Computed values

single gas-phase pair of neutral Kr and Rh atoms, lowest-lying state found, measured from the free-atom dissociation limit; scalar-relativistic Hartree-Fock (remark: not checked against measurements); interaction energy (0.3 Å apart): 9892.3 eV; interaction energy (0.35 Å apart): 6653.8 eV; interaction energy (0.4 Å apart): 4717.1 eV; interaction energy (0.45 Å apart): 3352.0 eV; interaction energy (0.5 Å apart): 2391.5 eV; interaction energy (0.6 Å apart): 1320.4 eV
non-crystalline InGaZnO4 formed by cooling at 3 kelvin per picosecond, Ga atom (bonded to 4 O; 3.41 Å from the defect) at interstitial H (charge -1; as H on metal; nearest metals Ga at 1.6 Å, Zn at 2.0 Å, Zn at 2.4 Å, Ga at 3.1 Å and Zn at 3.1 Å); r²SCAN (remark: not checked against measurements; a learned potential made the glass; usually not the lowest form at this charge; without the cell's charged background, about 0.2 eV higher per unit of positive charge; with the core hole its sign may differ); initial-state Ga 1s binding-energy shift (relative to its element's mean in the defect-free film): 0.07 eV; initial-state Ga 1s binding-energy shift (relative to the same atom without the defect): 0.03 eV
cubic antiperovskite Ca3AuN, after r2SCAN structural relaxation; HSE06; mean Fermi velocity: 5.98 ×10⁵ m/s
bare W(110), inhibitor layer of (dimethylamino)dimethyl(octyl)silane (bound by SiMe2(nOct)(NMe2) → SiC11H26N* + CH3*), 1.48 nm² cell; RPBE//r2SCAN+rVV10 (remark: r2SCAN+rVV10 missed its lab check on layers' densities and losses; this form may be reached only by further steps); reaction energy per added molecule (from 0 to 0.7 per nm²): -0.02 eV; reaction energy per added molecule (from 0.7 to 1.3 per nm²): 0.77 eV; reaction energy per added molecule (from 1.3 to 2 per nm²): 2.24 eV
Ru(0001) surface with a 1/4 ML p(2×2) oxygen adlayer in hcp hollow sites, surface Ru atom (bonded to 9 Ru, and to N of the adsorbate; 1.1 Å below the adsorbate-free surface's top heavy atom) beside reacted SiH2(NMe2)2 (split into C4H12N2Si (on O and Ru) and 2 × H (on Ru)), adsorption density 0.99 nm⁻²; RPBE ΔSCF on r2SCAN+rVV10 geometries (remark: its lab check passed, but had no case like this; other products may be lower); core-level Ru 3d5/2 binding energy (from the Fermi level, calibrated to one measured line): 279.94 eV; core-level Ru 3d5/2 binding-energy shift (relative to the substrate's own line): -0.06 eV
single gas-phase pair of neutral Ne and Cs atoms, lowest of the calculated electronic states; scalar-relativistic r2SCAN (remark: the basis may hold a barely bound electron too tightly); highest occupied orbital energy (0.35 Å apart): -0.59 eV
gas-phase dissociative electron attachment e⁻ + TiEtCl2 → TiEtCl + Cl⁻; CCSD(T)//ωB97X-D3(BJ) (remark: not checked against measurements); thermochemical threshold energy at 0 K: 1.43 eV
a-Si3N4 slab terminated by NH2 (4.3 nm⁻²) and NH (4.3 nm⁻²), full inhibitor layer of phenol (bound by phenol → C6H5O* + H*, opening a bond of the surface), 1.16 nm² supercell, coverage of 1.7 molecules/nm²; HSE06-D3(BJ)//r2SCAN+rVV10 (remark: r2SCAN+rVV10 missed its lab check on layers' densities and losses; one patch of a glass that a learned potential made; sensitive to the site; the slab has a lower form); mean reaction energy per molecule: -1.85 eV; reaction energy of putting back the most weakly held molecule: -1.81 eV
gaseous WF6(SMe2), name: (dimethyl sulfide)hexafluorotungsten; binary-encounter-Bethe (BEB) theory on Hartree-Fock orbitals with an ωB97M-V threshold (remark: not checked against measurements; Hartree-Fock's electronic state may differ from DFT's); peak total electron-impact ionization cross section: 16.6 Å²; electron energy at the peak of the ionization cross section: 104 eV
adatom on Ir(111), reaction Ir(acac)3* → Ir(acac)3(g) at the added Ir atom (originally bonded to 3 Ir), periodic surface cell, 1.59 nm² in area; rev-vdW-DF2//r2SCAN+rVV10 (remark: not checked against measurements; a state may be metastable); desorption energy of the etch product: 3.03 eV
gas-phase reaction GaMe3(OH2) → GaMe3 + H2O; a collision-limit estimate on PBE0-D3(BJ) (remark: not checked against measurements); log10 of an upper bound on the high-pressure rate constant in s⁻¹ (200 °C): 12.5
gas-phase reaction SiCl3(OtBu) → SiCl3(OH) + Me2C=CH2; r2SCAN-D4//PBE0-D3(BJ) (remark: not checked against measurements); activation enthalpy at 298 K (one step): 170.2 kJ/mol
Al3Zr (Pm-3m), interstitial C; PBEsol + defect scattering theory (remark: not checked against measurements); residual resistivity in the dilute limit: 10.1 μΩ cm per at.%
3C-SiC (F-43m), P on Si's site, 3C polytype, charge +1, Td symmetry, atom: the defect's P, with 4 C as neighbours; RPBE at r2SCAN's lattice; single-atom (Einstein) wavenumber (stiffest axis, with all other atoms held): 510 cm-1
β polymorph of Ga2O3 (C2/m) with 6.3×10²⁰ hafnium atoms per cm³ in place of 1.67% of its gallium atoms, periodic array of neutral dopants, site beside 6 O, at the undoped r2SCAN lattice; r²SCAN (remark: not checked against measurements); mean linear lattice strain if the cell were freed: 0.292 %; lattice strain along a if the cell were freed: 0.351 %; lattice strain along b if the cell were freed: 0.278 %; lattice strain normal to a and b if the cell were freed: 0.248 %; linear lattice strain per dopant density: 4.61 Å³; computed change in the band gap from the dopants' lattice strain alone: -0.070 eV
reaction Mo(PhEt)2* → Mo(cyclo[C(CHCH3)CHCHCHCHCH])(PhEt)* + H* on Mo(110) precovered with 0.6 PhEt per nm², 1.75 nm² cell, PhEt: ethylbenzene; harmonic transition-state theory on rev-vdW-DF2 (remark: this method missed its lab check on clean surfaces' barriers; may be too fast, as any rise to the separated fragments isn't counted); log10 of the forward rate constant in s⁻¹ (200 °C): 12.3; log10 of the forward rate constant in s⁻¹ (300 °C): 12.5; log10 of the forward rate constant in s⁻¹ (400 °C): 12.6